Computed values

crystal	case	method	remark	result
free-standing ML MoSi2N4 with Mo incorporated on an interior N lattice site	-	HSE06 hybrid DFT	-	most stable charge with Fermi level in mid gap 0.00 e; highest stable charge 1 e; lowest stable charge -1 e
H–Si(111) (one H on each surface Si)	ordered monolayer of the alkene C14H28 (Si-H* + R-CH=CH2 → Si-CH2CH2R*, R = dodecyl), surface density 3.91 molecules per nm², 2 in each cell	rev-vdW-DF2	not checked against measurements	reaction energy per molecule (from the uncoated surface and the gas, negative if favourable) -2.35 eV; reaction energy per area (from the uncoated surface and the gas, negative if favourable) -9.2 eV/nm²
an O vacancy near the interface of HfSiO4 on Si(001)	5.7 Å into the amorphous HfSiO4 from interface 2, the lower (001) face of Si against HfSiO4, at a site bonded to 2 Si	HISS	one site in one model; a metastable level in HSE06; not converged with the cell's size; a lower structure may be missing; the same calculation in HSE06 missed its lab check	transition level above valence band of Si (+2/+1) 0.78 eV
MoO(NH3) adsorbed on Mo/N-terminated β-Mo2N(001)	-	RPBE//rev-vdW-DF2	the same calculation in rev-vdW-DF2 missed its lab check	formation energy (against Mo(s), NH3(g), H2O(g) and H2(g)) -0.27 eV
clean (001)-oriented slab of monoclinic HfO2	etch step CCl4(g) → CCl3 (near the surface, with no covalent bond to it) + Cl (on 2 Hf), where the CCl3 is held as a cation (CCl4 breaking its C-Cl bond), cell area 1.06 nm²	HSE06-D3(BJ)//r2SCAN+rVV10	not checked against measurements; the surface is metastable, as it has a lower form	adsorption energy before reaction (negative if bound) -0.68 eV
gas-phase dissociative electron attachment e⁻ + ZnH(OEt) → Zn(OEt) + H⁻	-	CCSD(T)//ωB97X-D3(BJ)	not checked against measurements	thermochemical threshold energy at 0 K 2.75 eV
Al2O3 on (0001) 4H-SiC	C atom (bonded to 1 H at 1.09 Å and 3 Si at 1.86 to 1.88 Å; 0.9 Å into the 4H-SiC from the interface at the C face (000-1) of 4H-SiC) in a stack	r2SCAN ΔSCF on HSE06 geometries	atoms' shifts narrowly missed their lab check; one small model of the interface	core-level C 1s binding-energy shift (relative to the mean line inside the 4H-SiC) 0.40 eV
zincite (zinc oxide)	Cd at the Zn position, uncharged defects at 1E20/cm3, mean over crystal directions	HSE06 (partly with r2SCAN force constants) + T-matrix and Boltzmann transport	the same calculation in r2SCAN missed its lab check	lattice thermal conductivity at 300 K (with only the defect's mass change) 46.7 W/(m K); lattice thermal conductivity at 300 K (with only the defect's force-constant change) 47.2 W/(m K)
fragmentation of an isolated GeCl2(PH3) molecule into GeCl2⁻ and PH3 upon electron attachment	-	r2SCAN-D4//ωB97X-D3(BJ)	not checked against measurements	thermochemical threshold energy at 0 K -1.07 eV
nitrogen substituting for oxygen in amorphous indium zinc oxide with In:Zn = 1:5	at an O site with original Zn–O bonds of 2.00 and 2.11 Å and In–O bonds of 2.15 and 2.21 Å, EF at the CBM, referenced to ½N2 and ½O2	DD-PBE0	a learned potential made the glass; not checked against measurements, and a related check on crystals missed; a single hole may be bound too weakly; one site in one model	formation energy (charge 0) 4.73 eV
antiparallel HfSe2 homobilayer with the stacking sequence AbC AcB	stacking listed bottom to top, anions in uppercase, symmetric dual-gate doping, electronic temperature 300 K, fixed atomic positions, step = top minus bottom vacuum potential, both extrapolated to the midplane between the outermost atoms	r2SCAN+rVV10	this method missed its lab check	electrostatic potential step with 3×10¹³ electrons per cm² 12.5 mV
β-silicon nitride	O at the N position paired with C at the Si position, charge 0, spin 1/2, on the N site with 3 Si at a mean 1.73 Å, about Cs symmetry, nucleus: Si with 4 N at 1.72 to 1.77 Å, 2.79 Å from the atom with the most spin, mean of 2 alike	DD-PBE0 on HSE06 geometries	-	net spin on the atom (in its Voronoi cell) 0.013 electrons
diamond (carbon)	interstitial H atom, at the global minimum of its migration energy profile	DFT (PBEsol)	the same calculation in r2SCAN missed its lab check	relaxation volume (charge -1, Fermi level at the valence band top) 5.3 Å³; relaxation volume (charge -1, Fermi level at the conduction band bottom) 4.5 Å³
aqueous-phase association [B(OH)3] + C3H4O4 ⇌ [B(C3H3O4)(OH)2(H2O)]	ligand, in any protonation state: malonate	DLPNO-CCSD(T)/CBS//B3LYP-D4 plus ωB97M-V/SMD solvation with no outer waters	not checked against measurements, and ωB97M-V/SMD's mean absolute error on binding constants is 8.1 log units	log10 of the equilibrium constant at 25 °C -9.2
abstraction reaction MoOF4 + CH3 → MoOF3 + CH3F in the gas phase	-	transition-state theory with Eckart tunneling on r2SCAN-D4//ωB97X-D3(BJ)	not checked against measurements	log10 of the rate constant in cm³ molecule⁻¹ s⁻¹ (100 °C, high-pressure limit) -15.1; log10 of the rate constant in cm³ molecule⁻¹ s⁻¹ (200 °C, high-pressure limit) -14.5; log10 of the rate constant in cm³ molecule⁻¹ s⁻¹ (300 °C, high-pressure limit) -14.0; log10 of the rate constant in cm³ molecule⁻¹ s⁻¹ (400 °C, high-pressure limit) -13.7
4H-silicon carbide	Ge at the C position, 4H phase, 1×10²⁰ defects/cm³ on C h sites, +2 charge state, spin moment 2 μB each, excluding scattering by free carriers	PBEsol (partly with r2SCAN force constants) + T-matrix and Boltzmann transport	the same calculation in r2SCAN missed its lab check on dopants that give free carriers; the defect's scattering is probably a little low; leaves out scattering by the defect's spin or reorientation; rough, as its electronic state depends on the k-points; the force constants are rough; sensitive to a small gap between the defect's levels	mean phonon-defect scattering rate from the force-constant change alone (2 THz) 17 ns⁻¹; mean phonon-defect scattering rate from the force-constant change alone (3 THz) 300 ns⁻¹; mean phonon-defect scattering rate from the force-constant change alone (4 THz) 250 ns⁻¹; mean phonon-defect scattering rate from the force-constant change alone (6 THz) 190 ns⁻¹; mean phonon-defect scattering rate from the force-constant change alone (8 THz) 230 ns⁻¹; mean phonon-defect scattering rate from the force-constant change alone (12 THz) 130 ns⁻¹